wurtzite ZnO [P63mc], N on O's site next to Sn on Zn's site, in its lowest form at each charge by HSE06 hybrid DFT (remark: not checked against measurements) → change in formation energy at a hydrostatic volume change of -1.5% (charge +1, Fermi level at the valence band top) 127 meV, change in formation energy at a hydrostatic volume change of +1.5% (charge +1, Fermi level at the valence band top) -123 meV, change in formation energy at -2% biaxial strain in the (001) plane (charge +1, Fermi level at the valence band top) 220 meV, change in formation energy at +2% biaxial strain in the (001) plane (charge +1, Fermi level at the valence band top) -221 meV, change in formation energy at -1% strain under uniaxial stress along [100] in the most favourable orientation (charge +1, Fermi level at the valence band top) 46 meV, change in formation energy at +1% strain under uniaxial stress along [100] in the most favourable orientation (charge +1, Fermi level at the valence band top) -16 meV
clean (101) face of TiO2 in the anatase structure, C atom (bonded to 3 H and C; one of 2 alike) of intact adsorbed acetylacetone (enol), at a coverage of 0.86/nm² by PBEsol ΔSCF on r2SCAN+rVV10 geometries (remark: not checked against measurements) → core-level C 1s binding-energy shift (relative to C bonded to 3 H and C in gaseous Hacac, a mean over 2 such atoms) -0.31 eV
free-standing (111) slab of polar orthorhombic (Pca21) ZrO2 with 6 cation layers, polar axis along c, 1×2 cell of 92 Å² with 2 Y on Zr sites in the middle layers, 1 O vacancy, and 2 each of OH⁻ added on the positive face and H⁺ on the negative face by LDA on r2SCAN+rVV10 geometries (remark: not checked against measurements) → solution energy (taking up bixbyite Y2O3 and giving off monoclinic ZrO2) 0.385 eV per Y
Ge, N on a lattice site neighboring Al on a lattice site (N_Ge–Al_Ge), C_3v configuration in the 0 charge state, lattice constants fixed at measured values by r2SCAN meta-GGA → bond length N-Al (at the defect, 64-site cell, one k-point) 2.011 Å, net spin moment 0 μB
NO on Ru(0001) with 1.9 preadsorbed MeCp ligands per nm², surface cell area 1.59 nm² by rev-vdW-DF2 (remark: this method missed its lab check on clean surfaces) → adsorption energy (negative if bound) -3.02 eV
bare GaN(10-10), C atom (bonded to O and 2 C) of intact adsorbed acetylacetone (enol), coverage 1.01 per nm² by r2SCAN ΔSCF on r2SCAN+rVV10 geometries (remark: not checked against measurements; at best metastable, as a reacted form is lower; less sure, as electrons probably drifted into a level that the hole pulls down) → core-level C 1s binding-energy shift (relative to C bonded to O and 2 C in gaseous Hacac, 1.25, 1.43 and 1.50 Å from its heavy neighbours) -0.99 eV, final-state (screening) part of the C 1s shift (relative to C bonded to O and 2 C in gaseous Hacac, 1.25, 1.43 and 1.50 Å from its heavy neighbours) -2.00 eV
amorphous InGaZnO4 (cooled at 3 K/ps), O atom (neighbours Ga at 1.90 Å (which has 4 O), In at 2.18 Å (5 O), In at 2.27 Å (6 O), In at 2.27 Å (5 O)), defect-free, quenched sample 3, 1 eV broadening, energy scale calibrated to ZnO's measured peak by LAK with a full core hole on r2SCAN geometries (remark: such values missed their lab check; a learned potential made the glass) → onset of the O K-edge absorption (where the cross-section reaches 0.25 Mb) 532.23 eV, centroid of the O K-edge absorption (over 528 to 548 eV) 538.47 eV, peak energy of the O K-edge absorption (1st of 3 peaks) 533.9 eV, peak energy of the O K-edge absorption (2nd of 3 peaks) 538.4 eV, peak energy of the O K-edge absorption (3rd of 3 peaks) 543.3 eV
ZrCl4 adsorbed on diamond(111), with one H on each top C atom, coverage 1.14 per nm², intact by ωB97M-V//r2SCAN+rVV10 (remark: not checked against measurements) → adsorption energy (negative if bound) -0.49 eV
interstitial O in amorphous In-Ga-Zn oxide (In:Ga:Zn = 3:1:1), at a site where it rests at charge 0 as a peroxide ion, with O bonded to In at 2.23 Å, In at 2.26 Å, and O bonded to In at 2.08 Å, Ga at 2.14 Å by HSE06 hybrid DFT (remark: a learned potential made the glass; not checked against measurements, and a related check on crystals missed; one site in one model; includes a lasting rearrangement of the glass) → transition level above valence band (0/-2) 1.95 eV
a single Cr adatom on monolayer WSe2 by r2SCAN+rVV10 (remark: this method missed its lab check on barriers) → hopping diffusion barrier in the easiest direction 0.150 eV
HfSiO4 [I4_1/amd], F substitutional on O neighboring an Al substitutional on Si (F_O–Al_Si), charge-state-specific ground-state geometry by HSE06 hybrid DFT (remark: not checked against measurements) → relaxation volume (charge 0) 4.3 Å³, slope of the formation energy with tensile biaxial strain in the (001) plane (charge 0) -31 meV/%, slope of the formation energy with tensile strain under uniaxial stress along [100] (charge 0, minimum over orientations) -43 meV/%, slope of the formation energy with tensile strain under uniaxial stress along [100] (charge 0, maximum over orientations) 14 meV/%
amorphous gallium-zinc oxide (1:1 Ga:Zn), O atom (bonded to 1 Ga and 2 Zn; 3.81 Å from the defect) at an O vacancy with one H 3.9 Å away (charge -1; as H on metal; the missing O was bonded to 3 Ga; the metals nearest to the vacant site are Ga at 1.3 Å, Ga at 1.5 Å, Zn at 1.8 Å, Zn at 3.2 Å and Zn at 3.3 Å) by HSE06 on r2SCAN geometries (remark: such values missed their lab check; a learned potential made the glass; metals trap two of the electrons) → quadrupole coupling C_Q of ¹⁷O 4.53 MHz
Rh(acac)(cod) adsorbed on Rh(111) precovered with 11.4 Al per nm², 1.57 nm² cell, acac: acetylacetonate, cod: 1,5-cyclooctadiene by optB88-vdW//rev-vdW-DF2 (remark: the same calculation in rev-vdW-DF2 missed its lab check on clean surfaces; a bond is so stretched that an adsorbate may be little more than its pieces; the layer has a lower arrangement that the search missed; the search may have missed a lower arrangement of the layer) → adsorption energy (negative if bound) -4.42 eV
α-Al2O3 [R-3c], Cl on O's site next to Si on Al's site, charge +1, spin 1/2, about C1 symmetry, nucleus: O with 3 Al at 1.80 to 1.94 Å, 2.42 Å from the atom with the most spin by DD-PBE0 on HSE06 geometries (remark: this charge is never the stable one) → isotropic ¹⁷O hyperfine coupling a -72.4 MHz, axial ¹⁷O hyperfine coupling b (A∥ = a + 2b) -11.1 MHz, quadrupole coupling eQVzz/h of ¹⁷O 2.44 MHz, net spin on the atom (in its Voronoi cell) 0.082 electrons
V_N carrying 2 extra H atoms near the Si3N4/Si(001) heterointerface, within non-crystalline Si3N4, 2.1 Å from interface no. 1 by r2SCAN meta-GGA (remark: one site in one model; the defect moves or rebonds away from this site; includes a wider rearrangement of the stack; not checked against measurements) → passivation reaction energy (negative if exothermic) exchanging atoms with H2 molecules (Fermi level at mid-gap of Si) -1.25 eV
Pd2Si (palladium silicide) [P-62m], solute Cd atoms, rich limits from the elemental reference phases or the onset of spontaneous vacancy formation, neglecting secondary compound phases by r2SCAN meta-GGA (remark: not checked against measurements; this route is in doubt) → equilibrium activation energy of diffusion as an interstitial, from its most stable site (Pd-rich) 5.55 eV, equilibrium activation energy of diffusion as an interstitial, from its most stable site (Si-rich) 4.41 eV
zinc-blende InP [F-43m], He migration by the interstitial mechanism, path: the lowest for long-range travel, charge 0 by HSE06 hybrid DFT (remark: a rival form or path lies close; the same calculation in r2SCAN missed its lab check) → lowest principal value of the saddle's elastic dipole less the ground state's orientation average (positive if it expands the crystal) -1.8 eV, middle principal value of the saddle's elastic dipole less the ground state's orientation average (positive if it expands the crystal) 2.4 eV, highest principal value of the saddle's elastic dipole less the ground state's orientation average (positive if it expands the crystal) 2.4 eV
HfZrO4 [Pc], F on O's site next to Sc on Hf's site, polar orthorhombic phase, Hf and Zr in alternate (001) planes, charge -1, spin 1/2, on the O site with 2 Hf and 1 Zr at a mean 2.11 Å, about C1 symmetry, nucleus: Zr with 7 O at 2.06 to 2.26 Å, 3.52 Å from the atom with the most spin by HSE06 hybrid DFT → net spin on the atom (in its Voronoi cell) 0.020 electrons, net s spin on the atom (in its PAW sphere) 0.004 electrons, net d spin on the atom (in its PAW sphere) 0.016 electrons
gaseous MoMeCl4, name: tetrachloro(methyl)molybdenum by G0W0@ωB97X-D3(BJ)//ωB97X-D3(BJ) (remark: not checked against measurements) → binding energy of occupied level 13 (counted from the highest, with levels of like energy grouped) 14.5 eV, binding energy of occupied level 14 (counted from the highest, with levels of like energy grouped) 15.4 eV, binding energy of occupied level 15 (counted from the highest, with levels of like energy grouped) 22.9 eV, binding energy of occupied level 16 (counted from the highest, with levels of like energy grouped) 24.6 eV, binding energy of occupied level 17 (counted from the highest, with levels of like energy grouped) 25.1 eV, binding energy of occupied level 18 (counted from the highest, with levels of like energy grouped) 25.8 eV
atomic H on ferromagnetic Co(0001) facets, most favorable site of the most weakly adsorbed atom at a surface coverage of 14.7 H atoms per nm² (7 per supercell), the rest left on the surface by rev-vdW-DF2 → height of H above the clean surface's top atoms 0.96 Å, distance from H to the nearest Co 1.67 Å, distance from H to the nearest other H of the layer 2.45 Å, Bader charge of H -0.24 e, change in the slab's magnetic moment -2.5 μB
bare AlN(10-10), ordered monolayer of the sulfonic acid C18H38O3S (R-SO3H → RSO3* + H*, R = octadecyl, H* on a surface anion), 3.24 molecules per nm², 1 per cell by rev-vdW-DF2 (remark: this kind of calculation missed its lab check; such changes were mostly too negative) → change in work function on coating (the step in the vacuum level, with no band bending) -0.74 eV
2H-MoS2 [P63/mmc], Re on Mo's site next to interstitial H, 2H polytype, at the measured lattice, charge 0, Cs symmetry, local vibrational mode: the highest of 3, mainly a stretch of S-H by r2SCAN meta-GGA → isotope shift of the harmonic wavenumber (D in place of the defect's H) -618.0 cm-1, harmonic H/D wavenumber ratio (D in place of the defect's H) 1.396, isotope shift of the harmonic wavenumber (³⁴S in place of ³²S at an S 1.39 Å from the defect's H) -1.6 cm-1
(Ca, Zr) co-substituted perovskite BaTiO3 (1 Ca on Ba sites and 1 Zr on Ti sites per 8 formula units), one special quasirandom structure relaxed to zero stress, space group R3m, pseudocubic a ≤ b ≤ c by r2SCAN+rVV10 (remark: not checked against measurements; the cell is polar, so this may be a frozen ferroelectric's response; includes local shifts around the defects) → ionic polarization from formal charges 23.8 μC/cm²
m-HfO2, Sc substitutional on Hf neighboring a N substitutional on O (Sc_Hf–N_O), defect charge +1, S = 1/2, O position (3 × Hf, d_avg = 2.08 Å), ~C1 point symmetry by PBEsol on HSE06 geometries → net spin on all the Hf atoms 0.02 electrons, net spin on all the N atoms 0.72 electrons, net spin on all the O atoms 0.26 electrons, net spin on all the Sc atoms 0.00 electrons